DFT results

We ran RPA@r2SCAN on VMoIr₆ (space group No. 225) and found that its ΔE_f is -0.42 eV atom⁻¹.
When TaPd₂ (space group No. 63) ((001)-plane biaxial strain: +0.8%) is calculated with DFT (PBEsol), the N(E) within ~0.2 eV of E_F is 0.666 states/eV per atom, the E(ε) − E(0) is 2.869 meV/atom and the ⟨σ_∥⟩ (tension positive) is 3.166 GPa.
We ran PBEsol0 on Lu₄Se₃O₄ (space group No. 38) (remark: doubtful: the k-mesh, or the interpolation on it, may be too coarse) and found that its calculated minimum direct energy gap is 2.583 eV.
When CrTiSi₂C₄ (space group No. 156) is calculated with MACE-MPA-0 (machine-learned potential) (remark: without LO-TO splitting), the maximum zone-center phonon frequency (no LO-TO splitting) is 706 1/cm.